Calculated properties

Crystal  Space group  System  Theory  Remark  Result
4H-SiC  -  Ti_Si–C_i center, 4H polytype, charge +2, Cs symmetry, local vibrational mode: the 2nd highest of 2, mainly a stretch of Si-C, in a phonon gap  PBEsol at r²SCAN's lattice  its lab check passed, but had no case like this  harmonic wavenumber 649 cm-1
hydroxylated wurtzite ZnO(0001) (5.6 bridging OH/nm²)  -  band of the bend of OH bonded to three Zn (the higher in wavenumber of 2 such; one mode per cell) at the reacting site after the step O-H* + SiMe3(NMe2) → O-SiMe3* + HNMe2, 1.1 nm² surface cell  DFT-PBEsol  such values missed their lab check in r2SCAN+rVV10; the slab has an unscreened polarization field; the product may have lower forms  harmonic wavenumber 615 cm-1
gaseous HfBr3⁻  -  singlet, anion of: hafnium tribromide  ωB97X-D3(BJ)  -  harmonic wavenumber (mode 1 of 6 in ascending order) 28 cm-1; harmonic wavenumber (mode 2 of 6 in ascending order) 29 cm-1; harmonic wavenumber (mode 3 of 6 in ascending order) 55 cm-1; harmonic wavenumber (mode 4 of 6 in ascending order) 199 cm-1; harmonic wavenumber (mode 5 of 6 in ascending order) 231 cm-1; harmonic wavenumber (mode 6 of 6 in ascending order) 232 cm-1
amorphous SiO2 with 4.1 OH per nm²  -  band of the O-H stretch of hydrogen-bonded OH bonded to Si (mixed with the C-H stretch of CH3 bonded to N; the 3rd highest in wavenumber of 3 such; one mode per cell) at the reacting site before the step O-H* + O-SiMe2(NMe2)* → (O)2SiMe2* + HNMe2 (earlier: SiMe2(NMe2)2 binds at O-H and loses NMe2 as HNMe2), 1.5 nm² cell  r²SCAN+rVV10  such values missed their lab check in r2SCAN+rVV10; one small patch, and a learned potential made the glass  harmonic wavenumber 3010 cm-1; harmonic wavenumber with D in place of H 2202 cm-1
otherwise H-passivated Si(001)-(2×1) surface  -  band of the umbrella of SiH3 bonded to Ge (one mode per cell) at the reacting site after the step SiH3Cl(g) → SiH3* + Cl* (at the two atoms of one dimer (bare Ge and bare Ge)), 2.4 nm² surface cell  rev-vdW-DF2  the product may have lower forms  harmonic wavenumber 820 cm-1
β-phase Si3N4 (0001) surface with areal densities of 6.0 NH2/nm² and 6.0 NH/nm²  -  band of the antisymmetric N-H stretch of hydrogen-bonded NH2 bonded to Si (one mode per cell) at the reacting site after the step N-H* + MoF6 → N-MoF5* + HF, 1.5 nm² surface cell  DFT-PBEsol  such values missed their lab check in r2SCAN+rVV10; the product may have lower forms  harmonic wavenumber 3472 cm-1
α-Al2O3(0001) (hydroxylated, bridging OH: 15.3 nm⁻²)  -  band of the twist of SiH2 bonded to Cl and O (mixed with the bend of OH bonded to two Al; one mode per cell) at the reacting site after the step O-H* + SiH2Cl2 → O-SiH2Cl* + HCl, 1.4 nm² surface cell  r²SCAN+rVV10  such values missed their lab check in r2SCAN+rVV10; the product may have lower forms  harmonic wavenumber 833 cm-1
GaN(0001) with Ga on-top site coverages θ(NH2) = 0.75 and θ(NH3) = 0.25  -  band of the scissor of NH2 bonded to Ga (mixed with the antisymmetric deformation of NH3 bonded to Ga; the 2nd highest in wavenumber of 4 such; 3 modes per cell), 1.0 nm² surface cell  r²SCAN+rVV10  the slab has an unscreened polarization field  harmonic wavenumber (intensity-weighted mean) 1605 cm-1; harmonic wavenumber with D in place of H 1168 cm-1
bare copper (111) substrate  -  band of the antisymmetric deformation of CH3 bonded to C (2 modes per cell) at the reacting site after the step EtSH → SEt* + H* (EtSH dissociates at a bond to H), 0.9 nm² surface cell  DFT-PBEsol  such values missed their lab check in r2SCAN+rVV10; the product may have lower forms  harmonic wavenumber (intensity-weighted mean) 1396 cm-1
zircon-type ZrSiO4  -  F_O–H_i center, charge -1, C1 symmetry, local vibrational mode: the 2nd highest of 4, a bend or wag of H across its bond to Si  RPBE at r²SCAN's lattice  -  harmonic wavenumber 1292 cm-1
gaseous BHI2⁺  -  doublet, rearranged, cation of: diiodoborane  ωB97X-D3(BJ)  -  harmonic wavenumber (mode 1 of 6 in ascending order) 134 cm-1; harmonic wavenumber (mode 2 of 6 in ascending order) 578 cm-1; harmonic wavenumber (mode 3 of 6 in ascending order) 617 cm-1; harmonic wavenumber (mode 4 of 6 in ascending order) 675 cm-1; harmonic wavenumber (mode 5 of 6 in ascending order) 863 cm-1; harmonic wavenumber (mode 6 of 6 in ascending order) 2804 cm-1
HfZrO4  No. 7  F_O–H_i center, polar orthorhombic phase, Hf and Zr in alternate (001) planes, charge -2, at a 3-fold site of O, C1 symmetry, local vibrational mode: the highest of 3  RPBE at r²SCAN's lattice  -  harmonic wavenumber (96-site cell, one k-point) 1711 cm-1
InGaZnO4  No. 10  N_O–N_O center, Ga and Zn ordered in rows, charge +3, C1 symmetry, local vibrational mode: the only one found about its light atoms, mainly a stretch of N-N  HSE06 at r²SCAN's lattice  its lab check passed, but had no case like this; further local modes may be missing  harmonic wavenumber 2000 cm-1
2H-AlN  -  Sc_Al–H_i center, charge +1, Cs symmetry, local vibrational mode: the highest of 3, mainly a stretch of N-H  DFT (r2SCAN)  -  harmonic wavenumber 3269 cm-1; harmonic wavenumber (D in place of the defect's H) 2387 cm-1; harmonic wavenumber (¹⁵N in place of ¹⁴N at an N 1.03 Å from the defect's H) 3262 cm-1
gaseous SbO2F⁻  -  doublet, anion of: fluorodioxoantimony  ωB97X-D3(BJ)  -  harmonic wavenumber (mode 1 of 6 in ascending order) 213 cm-1; harmonic wavenumber (mode 2 of 6 in ascending order) 216 cm-1; harmonic wavenumber (mode 3 of 6 in ascending order) 230 cm-1; harmonic wavenumber (mode 4 of 6 in ascending order) 522 cm-1; harmonic wavenumber (mode 5 of 6 in ascending order) 718 cm-1; harmonic wavenumber (mode 6 of 6 in ascending order) 761 cm-1
gaseous NClBr2  -  name: dibromochloroamine  ωB97X-D3(BJ)  -  harmonic wavenumber (mode 1 of 6 in ascending order) 178 cm-1; harmonic wavenumber (mode 2 of 6 in ascending order) 214 cm-1; harmonic wavenumber (mode 3 of 6 in ascending order) 291 cm-1; harmonic wavenumber (mode 4 of 6 in ascending order) 487 cm-1; harmonic wavenumber (mode 5 of 6 in ascending order) 699 cm-1; harmonic wavenumber (mode 6 of 6 in ascending order) 744 cm-1